Calculated properties

When intermetallic Ru₄Ir₃RhCo₆ (space group Pm, no. 6) is calculated with DFT (PBEsol), the ΔEf is 0.10 eV/atom.